First-principles data

formula; space group; system; method; result; expt.
MnP-type NiSi; Pnma; -2% uniaxial strain along [001]; BEEF-vdW; calculated energy gap 0.00 eV; unstrained NiSi (Pnma): band gap = 0 eV (metallic, no gap)
ordered Ba0.5Sr0.5Mo0.5W0.5O4; I-4m2; -; HSE; calculated energy gap 5.63 eV; -
V4SiSe8; F-43m; -; GGA-PBEsol; lowest optical-branch frequency at the BZ center (negative for an imaginary mode) 75.88 cm^-1; -
YNi3Zn2; Cmmm; -; r²SCAN; "volumetric mass density 7.641 g/cm3; mean nearest-neighbour distance 2.518 Å; cell parameter a 5.041 Å; b lattice parameter 8.493 Å; lattice parameter c 4.018 Å; mean distance between the zinc site and the 8 closest atoms 2.491 Å"; -